Calculated properties

With TASK, we obtain for an O vacancy with added H near the interface of amorphous ZrO2 on amorphous Al2O3 (5.4 Å into the amorphous ZrO2 from interface 1) (remark: one site in one model; shallow levels aren't counted; the passivant doesn't stay bonded at the defect; includes a wider rearrangement of the stack; its depth differs with its charge) a stable charge state at the VBM of amorphous ZrO₂ of 3 e and a most stable charge state when E_F lies at the CBM of a-ZrO₂ of -1 e.

With detailed balance with unit sticking on rev-vdW-DF2, we obtain for AlCpCl2 adsorbed on Al-terminated Ni2Al3(10-11) (remark: this method missed its lab check on binding energies) a log10 of the thermal desorption rate constant k_des in s⁻¹ at 200 °C of -8.9, a log10 of the thermal desorption rate constant k_des in s⁻¹ at 300 °C of -4.5 and a log10 of the thermal desorption rate constant k_des in s⁻¹ at 400 °C of -1.5.

Calculations on an H atom (neighbours Zn at 1.66 Å (which has 3 O), Ga at 1.83 Å (4 O); nearest O at 2.40 and 2.54 Å) at an O vacancy holding one H (charge 0; as H on metal; the missing O was bonded to 2 Ga and 2 Zn; nearest metals Zn at 1.9 Å, Ga at 2.0 Å, Zn at 2.4 Å, Ga at 2.4 Å and Zn at 3.4 Å) in amorphous gallium-zinc oxide (2:1 Ga:Zn) with HSE06 on r2SCAN geometries (remark: not checked against measurements; a learned potential made the glass; it may ionize in a larger cell; this form is never the stable one in HSE06) yield a Fermi contact term of the ¹H hyperfine interaction of 55.3 MHz, a smallest-magnitude principal value of the ¹H hyperfine tensor of 52.1 MHz, an intermediate-magnitude principal value of the ¹H hyperfine tensor of 53.4 MHz and a principal hyperfine parameter A_ii of ¹H (largest in magnitude) of 60.3 MHz.

Calculations on a surface O atom (bonded to 3 La; 1.0 Å below the adsorbate-free surface's top heavy atom) beside the adsorbed product of the step O-H* + ZnEt2 → O-ZnEt* + C2H6 on hydroxylated (0001) surface of hexagonal La₂O₃ with 10.0 OH groups per nm² (θ = 0.83 nm⁻²) with r2SCAN on r2SCAN+rVV10 geometries (remark: one of several forms of this termination; the surface is metastable, as it has a lower form; the product may have lower forms) yield a ground-state q_Bader(O) of -1.35 e.

With HISS, we obtain for interstitial Si near the interface of HfO2/SiO2 on Si(001) (2.6 Å into the amorphous SiO2 from interface 1, the upper (001) face of Si against SiO2, bonded to 2 O at charge +2, bonded to 1 O + 2 Si at charge -2) (remark: one site in one model; one charge is only metastable; includes a wider rearrangement of the stack; the defect moves or rebonds away from this site; the same calculation in HSE06 missed its lab check) a trap energy E_T − E_V for the +1/0 transition, referenced to the Si valence band of -0.28 eV.

Calculations on one impact of a neutral 50 eV Kr atom on monoclinic-phase HfO₂(-111) without adsorbates (normal incidence, aimed 0.1 Å from the highest Hf atom, on a line passing 1.69 Å from O at the top and 0.10 Å from Hf 0.9 Å below the top, slab at 0 K) with r2SCAN molecular dynamics (remark: not checked against measurements; one trajectory, not a mean) yield a reflected Kr kinetic energy of 9.03 eV, a kinetic energy of reflected krypton normalised to its impact energy (E/E_0) of 18.1 %, a polar exit angle θ_f of scattered Kr, measured from the normal of 12 deg and a scattering angle of reflected Kr relative to the incident direction of 168 deg.

With LAK on r2SCAN geometries, we obtain for a Zn atom (bonded to 4 O; 2.63 Å from the defect) at interstitial H (charge -1; as a hydroxyl; nearest metals Zn at 2.5 Å, Zn at 2.5 Å, Zn at 2.6 Å, Zn at 2.6 Å and Zn at 2.9 Å) in amorphous gallium-zinc oxide (1:5 Ga:Zn) (remark: such values missed their lab check; a learned potential made the glass; it may ionize in a larger cell; metals trap two of the electrons, and in HSE06 such forms are almost never as stable as charge +1; includes a lasting rearrangement of the glass) a C_Q (e²qQ/h) of ⁶⁷Zn of 25.4 MHz.

Calculations on a shorted capacitor of tetragonal (P4mm) PbZr0.5Ti0.5O3 (001) between SrO-ended SrVO3(001) electrodes (17 cation planes thick, ending in (Zr,Ti)O2, ordered alloy, cubic perovskite SrVO3 strained to fit the film, abrupt single-domain model, at the interface that the polarization points away from) with r2SCAN+rVV10 (remark: not checked against measurements) yield a 2D density of O(film)···Sr(electrode) close contacts of 25.2 per nm², a d_min(O_film–Sr_electrode) of 2.60 angstrom, a mean interfacial bond length between film O and electrode Sr of 2.60 angstrom, a 2D density of Zr(film)···Sr(electrode) close contacts of 12.6 per nm², a d_min(Zr_film–Sr_electrode) of 3.45 angstrom and a mean interfacial bond length between film Zr and electrode Sr of 3.45 angstrom.

Calculations on Sc(OH)F(H₂O)–OSc(OH)₂(H₂O) + H₃O⁺(aq) (Sc–O acid hydrolysis, Sc₂O₃ cluster model) (extra explicit H2O: 3, etchant: 1 mol/L, reaction type: hydrolysis) with ωB97M-V/SMD//B3LYP-D4 (remark: this method missed its lab check; includes the metal's uptake of water; the metal may hold too few waters; forms with a further bridge, which can be much lower, were left out) yield a G_rel of the reactant complex (RC) at 25 °C, with the infinitely separated reactants set to zero of -133.1 kJ mol⁻¹, a Gibbs free energy of activation for Sc–O bond cleavage at 25 °C relative to the separated reactants of -85.3 kJ mol⁻¹ and a free energy of the product complex with respect to the isolated reactants at 25 °C of -95.9 kJ mol⁻¹.

With PBEsol (partly with r2SCAN force constants) + T-matrix and Boltzmann transport, we obtain for interstitial C in zinc-blende GeSi in F-43m (ordered model, charge +1, 1 unpaired electron, no free-carrier scattering, 1e20 defects/cm³) (remark: the same calculation in r2SCAN missed its lab check on dopants that give free carriers; leaves out scattering by the defect's spin or reorientation; from a small supercell, whose images affect the defect strongly; the real, disordered material conducts heat much less well) a phonon thermal conductivity at 200 K of 52.8 W m⁻¹ K⁻¹, a phonon thermal conductivity at 400 K of 30.9 W m⁻¹ K⁻¹ and a phonon thermal conductivity at 600 K of 22.9 W m⁻¹ K⁻¹.

Calculations on a polar o-phase (Pca21) Hf₀.₅Zr₀.₅O₂ (111) layer between two grounded Ir (111) contacts (6 cation planes thick, ordered alloy, fcc Ir strained to fit the film, abrupt single-domain model, polarization counted from cubic fluorite, with 1/2 H added for each outermost cation at its top interface, polarized toward the top interface, planes counted from the interface that the polarization points away from) with r2SCAN+rVV10 (remark: not checked against measurements) yield a Fermi-level density of states of cation layer 1 of 0.050 per eV per cation, a Fermi-level density of states of cation layer 2 of 0.0028 per eV per cation, a Fermi-level density of states of cation layer 3 of 0.00018 per eV per cation, a Fermi-level density of states of cation layer 4 of 0.00014 per eV per cation, a Fermi-level density of states of cation layer 5 of 0.0033 per eV per cation and a Fermi-level density of states of cation layer 6 of 0.054 per eV per cation.

Calculations on an O atom (bonded to 2 Ga and 1 Zn; 3.69 Å from the defect) at interstitial H (charge +1; as a hydroxyl; nearest metals Ga at 2.5 Å, Zn at 2.6 Å, Ga at 2.7 Å, In at 2.7 Å and In at 2.8 Å) in amorphous multicomponent oxide with In, Ga and Zn cations in a mole ratio of 1:1:2 with LAK on r2SCAN geometries (remark: such values missed their lab check; a learned potential made the glass; includes a lasting rearrangement of the glass) yield a ¹⁷O quadrupolar coupling constant C_Q of 4.23 MHz.

With r2SCAN ΔSCF on r2SCAN+rVV10 geometries, we obtain for a Hf atom (bonded to 3 N and 5 C, and to O of the surface) of intact adsorbed HfCp(NMe2)3 on clean Cu₂O(111) surface (θ = 0.81 nm⁻²) (remark: not checked against measurements; another termination may be more stable; the surface is metastable, as it has a lower form; partly dissociated, with a bond stretched by over 18%; less sure, as electrons probably drifted into a level that the hole pulls down; less sure for a transition metal in a compound) a Hf 4f7/2 XPS chemical shift relative to hafnium bonded to 3 N and 5 C in gaseous cyclopentadienyl tris(dimethylamino)hafnium of 0.83 eV and a final-state (screening) part of the Hf 4f7/2 shift (relative to Hf bonded to 3 N and 5 C in gaseous HfCp(NMe2)3) of -1.44 eV.

With LAK on r2SCAN geometries, we obtain for an In atom (with a share of the trapped electrons; neighbours O at 2.17, 2.20, 2.34, 2.41 and 2.56 Å; nearest metal In at 3.03 Å; 1.94 Å from the defect) at an O vacancy (charge 0; the missing O was bonded to 2 In, 1 Ga and 1 Zn; nearest metals In at 1.7 Å, In at 1.9 Å, Zn at 2.6 Å, Ga at 3.2 Å and Ga at 3.3 Å) in amorphous multicomponent oxide with In, Ga and Zn cations in a mole ratio of 5:1:3 (remark: such values missed their lab check, which had only other elements; a learned potential made the glass) a C_Q(¹¹⁵In) of -204 MHz and an EFG tensor asymmetry of 0.63.

Calculations on the reaction Al(CH3)* → Al* + CH3* on Al/Rh-terminated RhAl(110) precovered with 5.9 P per nm² (lateral cell area: 1.01 nm²) with rev-vdW-DF2 (remark: the surface itself rearranges; the barrier may be too low, as DFT didn't follow the whole path) yield a d_TS(Al-C), breaking bond of 2.77 angstrom, a ν_imag of the transition state (magnitude, slab frozen) of 28 cm^-1, a Bader charge on the adsorbate in the transition state (net) of 1.02 e and a ZPVE correction to the forward barrier height of -0.04 eV.

Calculations on silver diffusing by the vacancy mechanism in RuTi in Pm-3m (on the Ti sublattice, in a pair with one Ti vacancy) with RPBE on r2SCAN geometries (remark: not checked against measurements; may not be converged with the cell's size) yield a binding energy of the solute–vacancy pair (positive values mean binding) of -0.34 eV.

With HSE06, we obtain for interstitial H near the interface of nitrided SiO2 on Si0.75Ge0.25(110) strained to Si (amorphous SiO₂ layer, 0.5 Å away from interface 1, bonded to 1 nitrogen when the charge is +1 and to 1 silicon when it is -1) (remark: one site in one model; the H stays a proton, with its electrons on the stack's own atoms; this method missed its lab check) a defect effective U parameter centered on charge state 0 of -0.73 eV.

With r2SCAN+rVV10, we obtain for the band of the skeletal bend at Ge bonded to three Ge and N (mixed with the motion of the slab's own bonds; torsion of CH3 bonded to N; one mode per cell) at the reacting site after the step SiMe3(NMe2) → SiMe3* + NMe2* on bare buckled-dimer Ge(100)-p(2×2) surface (A_cell = 1.3 nm²) (remark: the product may have lower forms) a wave number (harmonic) of 308 cm^-1 and a harmonic vibrational frequency upon H-to-D isotopic substitution of 283 cm^-1.

With r2SCAN+rVV10//rev-vdW-DF2, we obtain for H2O adsorbed on Ir(111) precovered with 7.8 CO per nm² (1.03 nm² cell) (remark: the same calculation in rev-vdW-DF2 missed its lab check on clean surfaces; it binds differently on the clean surface) an adsorption energy difference from the bare surface (positive if weaker) of 0.18 eV.

With HSE06 (partly with r2SCAN force constants) + T-matrix and Boltzmann transport, we obtain for Co on Zn's site in ZnInGaO4 in R3m (ordered model, neutral, 3 unpaired electrons, 1e20 defects/cm³) (remark: the same calculation in r2SCAN missed its lab check; leaves out scattering by the defect's spin or reorientation; the real, disordered material conducts heat much less well) an average phonon-defect scattering rate at 0.5 THz due to force-constant changes only of 0.00019 ns⁻¹, an average phonon-defect scattering rate at 1 THz due to force-constant changes only of 0.0039 ns⁻¹, an average phonon-defect scattering rate at 1.5 THz due to force-constant changes only of 0.025 ns⁻¹, an average phonon-defect scattering rate at 2 THz due to force-constant changes only of 0.081 ns⁻¹, an average phonon-defect scattering rate at 3 THz due to force-constant changes only of 2.2 ns⁻¹ and an average phonon-defect scattering rate at 4 THz due to force-constant changes only of 1.6 ns⁻¹.

Calculations on the reaction Al(CH3)* → Al* + CH3* on Al/Co-terminated CoAl(110) precovered with 7.7 Al(CH3) per nm² (0.91 nm² cell) with RPBE//rev-vdW-DF2 (remark: this method puts whole depositions too far uphill) yield a reaction energy with each species adsorbed separately of 2.08 eV.

With r2SCAN, we obtain for substitutional titanium on the zirconium site in m-ZrO₂ (net magnetization 0 μB (q = 0), 1 μB (q = -1)) (remark: the host also self-traps holes; such barriers missed their lab check, and real ones can be far lower) a classical hole capture barrier at charge -1 from the configuration coordinate diagram of 2.11 eV.

Calculations on substitutional manganese on the nitrogen site in NbN in P-6m2 (Δμ_i ≤ 0 and vacancy E_f ≥ 0 as the only bounds on the rich limits, no limits from other compounds) with RPBE on r2SCAN geometries (remark: not checked against measurements) yield a heat of solution of bulk manganese at the Nb-rich limit of 4.59 eV and a heat of solution of bulk manganese at the N-rich limit of 6.50 eV.

With RPBE//rev-vdW-DF2, we obtain for cyclo[CH₂CH₂CH₂CH₂CH₂CH₂CH₂CH]* → cyclo[CH₂CH₂CH₂CH₂CH₂CH₂CHCH]* + H* on the Al/Cu-terminated η2-CuAl(001) surface (axes b < c < a) (remark: not checked against measurements) a reaction energy with each species adsorbed separately of 0.23 eV.

Calculations on interstitial O near the interface of monoclinic HfO2(001) on amorphous SiO2 (5.5 Å into the amorphous SiO2 from interface 1, bonded to 1 O at charge +2, bonded to 2 Si at charge -2) with HISS (remark: one site in one model; shallow levels aren't counted; includes a wider rearrangement of the stack; the defect moves or rebonds away from this site; its depth differs with its charge) yield a lowest-energy charge state with the Fermi level at the valence-band maximum of monoclinic HfO₂ of 2 e and a lowest-formation-energy charge state for E_F at the conduction band edge of m-HfO₂ of -2 e.

With optB86b-vdW on r2SCAN geometries, we obtain for substitutional germanium on the vanadium site in VN in P-6m2 (Δμ_i ≤ 0 and vacancy E_f ≥ 0 as the only bounds on the rich limits, no limits from other compounds) (remark: not checked against measurements) a heat of solution of bulk germanium at the V-rich limit of 5.54 eV and a heat of solution of bulk germanium at the N-rich limit of 2.81 eV.

Calculations on a pair made of substitutional arsenic on the nitrogen site and substitutional boron on the gallium site in hexagonal GaN (charge +1, Cs symmetry, local vibrational mode: the 4th highest of 7, mostly of atoms other than the defect's B, in a phonon gap) with r2SCAN yield a fractional contribution to the mode's kinetic energy from the larger contributor of 2 nitrogen atoms 1.58 Å from the defect's boron of 0.45, a fraction of the mode's kinetic energy on an N atom 1.58 Å from the defect's B (smaller fraction of 2 such atoms) of 0.27, a mode kinetic energy fraction on N at 1.57 Å from the defect's B of 0.05 and a mode kinetic energy fraction on the defect B of 0.04.

Calculations on a free-standing (101) film of 6 cation layers cut from anatase (I41/amd) TiO2 (2×1 cell, bare, doped with 1 Sr for Ti and 1 O vacancy per 39 Å² cell, dopants in the middle layers) with LDA on r2SCAN+rVV10 geometries (remark: not checked against measurements) yield a solution energy (taking up rock-salt SrO and giving off rutile TiO2) of 1.518 eV per Sr and a magnitude of the dopant-induced change in the vacuum potential step across the slab of 0.38 eV.

Calculations on a pair made of substitutional nitrogen on the oxygen site and substitutional scandium on the hafnium site in ordered Hf₀.₅Zr₀.₅O₂ in Pc (polar orthorhombic phase, Hf and Zr in alternate (001) planes, charge 0, on the O site with 2 Hf at 2.04 to 2.13 Å and 1 Zr at 2.17 Å, atom: N with 1 O at 1.52 Å, 1 Hf at 2.13 Å, 1 Sc at 2.21 Å and 2 Zr at 2.25 to 2.84 Å, part of the defect) with HSE06 ΔSCF on r2SCAN geometries (remark: such values missed their lab check) yield a ΔE_B(N 1s) relative to N_O (q = -1) of 2.34 eV.

Calculations on an N-decorated regular C-C bond near the interface of SiO₂ on polar 4H-SiC faces, model 4 (1.1 Å into the 4H-SiC from its (0001) silicon-face interface with SiO₂ (interface 1)) with r2SCAN (remark: one site in one model; the passivant doesn't stay bonded at the defect; the defect moves or rebonds away from this site; includes a wider rearrangement of the stack; the same calculation in HSE06 missed its lab check) yield an ε(+1/0) − E_VBM, 4H-SiC of 1.12 eV and an ε(0/-1) − E_VBM, 4H-SiC of 2.33 eV.

Calculations on a pair made of substitutional magnesium on the silicon site and silicon on the carbon site in 4H-SiC in P6₃mc (on the quasi-cubic site of C and the quasi-cubic site of Si, net spin 1 μB at charge +3 and 2 μB at charge +2) with r2SCAN (remark: it has rearranged away from the named sites; one charge is never the lowest (negative U); this method missed its lab check) yield an E(3+/2+) - E_VBM of 0.85 eV and an E_CBM - E(3+/2+) of 1.75 eV.

With HSE06 ΔSCF on r2SCAN+rVV10 geometries, we obtain for a C atom (bonded to H, 2 C and Ru; one of 7 alike) of intact adsorbed RuCp2 on bare (0001) β-Si₃N₄ (θ = 0.67 nm⁻²) (remark: its lab check passed, but had no case like this; the surface is metastable, as it has a lower form; partly dissociated, with a bond stretched by over 18%) a C 1s core-level binding energy (CLBE, from the surface's pre-adsorption vacuum level, aligned to one measured peak) of 290.98 eV.